DFT results

Task: estimate the r2SCAN+rVV10 result for Se3V (space group P21/m, No. 11) (T = 300 K).
Answer: lattice thermal conductivity 3.4 W/(m K), isotopically pure lattice thermal conductivity 3.5 W/(m K), lattice thermal conductivity in 100 nm grains 2.4 W/(m K), lattice thermal diffusivity 1.9 mm²/s, isochoric heat capacity 1.78 MJ/(m³ K) and heat capacity weighted anharmonic linewidth percent of frequency 2.0

Q: What does r2SCAN+rVV10 give for AsCa3P (space group P21/c, No. 14) (T = 300 K)?
A: The lattice thermal conductivity (a) is 2.4 W/(m K), the lattice thermal conductivity (b) is 1.9 W/(m K) and the lattice thermal conductivity (c) is 2.6 W/(m K).

Q: What does r2SCAN give for SrCuSbOSe2 (space group P21/m) (at 300 K)?
A: The lattice thermal conductivity (a) is 0.92 W/(m K), the lattice thermal conductivity (b) is 1.4 W/(m K) and the lattice thermal conductivity (c) is 0.75 W/(m K).

Task: estimate the r2SCAN result for OsSbTe (space group P21/c, No. 14) (T = 300 K).
Answer: lattice thermal conductivity 21 W/(m K), isotopically pure lattice thermal conductivity 22 W/(m K), lattice thermal conductivity in 100 nm grains 10 W/(m K), lattice thermal diffusivity 12 mm²/s, isochoric heat capacity 1.75 MJ/(m³ K) and heat capacity weighted anharmonic linewidth percent of frequency 0.18

Q: What does r2SCAN give for Ba3Hf2O9Zr (space group P-3m1, No. 164) (T = 600 K)?
A: The lattice thermal conductivity is 3.0 W/(m K), the isotopically pure lattice thermal conductivity is 3.0 W/(m K), the lattice thermal conductivity in 100 nm grains is 2.6 W/(m K), the lattice thermal diffusivity is 1.1 mm²/s, the isochoric heat capacity is 2.68 MJ/(m³ K) and the heat capacity weighted anharmonic linewidth percent of frequency is 5.9.

Task: estimate the r2SCAN result for BS2Tl (space group R-3m, No. 166) (T = 300 K).
Answer: lattice thermal conductivity 0.85 W/(m K), isotopically pure lattice thermal conductivity 0.86 W/(m K), lattice thermal conductivity in 100 nm grains 0.79 W/(m K), lattice thermal diffusivity 0.54 mm²/s, isochoric heat capacity 1.56 MJ/(m³ K) and heat capacity weighted anharmonic linewidth percent of frequency 3.4

Q: What does r2SCAN give for Nb2Pd3Se8 (space group Pbam, No. 55) (T = 600 K)?
A: The lattice thermal conductivity is 4.0 W/(m K), the isotopically pure lattice thermal conductivity is 4.0 W/(m K), the lattice thermal conductivity in 100 nm grains is 2.7 W/(m K), the lattice thermal diffusivity is 2.3 mm²/s, the isochoric heat capacity is 1.74 MJ/(m³ K) and the heat capacity weighted anharmonic linewidth percent of frequency is 1.6.

Q: What does r2SCAN give for PrNbO4 (space group C2/c) (at 600 K)?
A: The lattice thermal conductivity (a) is 2.1 W/(m K), the lattice thermal conductivity (b) is 1.7 W/(m K) and the lattice thermal conductivity (c) is 2.2 W/(m K).

Q: What does r2SCAN+rVV10 give for MnIn2Se3S (space group P1) (at 600 K)?
A: The lattice thermal conductivity (a) is 1.7 W/(m K), the lattice thermal conductivity (b) is 1.8 W/(m K) and the lattice thermal conductivity (c) is 2.2 W/(m K).

Q: What does r2SCAN give for H8Sr2Th (space group Immm, No. 71) (T = 300 K)?
A: The lattice thermal conductivity is 9.4 W/(m K), the isotopically pure lattice thermal conductivity is 9.5 W/(m K), the lattice thermal conductivity in 100 nm grains is 6.4 W/(m K), the lattice thermal diffusivity is 5.7 mm²/s, the isochoric heat capacity is 1.66 MJ/(m³ K) and the heat capacity weighted anharmonic linewidth percent of frequency is 3.0.

Q: What does r2SCAN+U give for Ba2Cr3O7Y (space group Pmmm, No. 47) (T = 600 K)?
A: The lattice thermal conductivity (a) is 3.0 W/(m K), the lattice thermal conductivity (b) is 3.5 W/(m K) and the lattice thermal conductivity (c) is 2.6 W/(m K).

Q: What does r2SCAN give for B4La5N9 (space group Pbcm, No. 57) (T = 300 K)?
A: The lattice thermal conductivity (a) is 1.8 W/(m K), the lattice thermal conductivity (b) is 1.9 W/(m K) and the lattice thermal conductivity (c) is 2.2 W/(m K).